Calculated properties

Ca2Zn3 (#164) was studied in vdW-DF-cx (remark: without LO-TO splitting), where its highest Γ-point phonon frequency equals 251 1/cm. Within SCAN0, MgP4 (#14) is found to have a computed lowest direct bandgap of 2.177 eV. TiW2C2 (Immm) was studied in optB86b-vdW, where its enthalpy of formation equals -0.35 eV per atom. Within r2SCAN meta-GGA, AlAsGa3N3 (#6) (keeping the In3AlN3As lattice) is found to have a density of states within about 0.2 eV of the Fermi energy of 0.069 states/eV per atom. Within HSE06 hybrid DFT, InAlP2 (P-4m2) (at 2 GPa) is found to have a computed lowest direct bandgap of 2.099 eV. Measurements on Al0.5In0.5P (alloy, F-43m) find a smallest direct gap of 2.61 eV (film, 6e+17 carriers per cm³, p-type cladding layer in laser structure, photoreflectance). Be2S5Zn3 (#160) was studied in PET-MAD-S 1.6 (machine-learned potential), where its enthalpy of formation equals -1.07 eV per atom. CdCu2HfSe2Te2 (#42) was studied in DFT (PBEsol), where its θ_D from the mean sound velocity equals 125.5 K. Within HSE06 hybrid DFT, AgAu2Ta3 (#12) is found to have a V/N of 17.3 Å3/atom.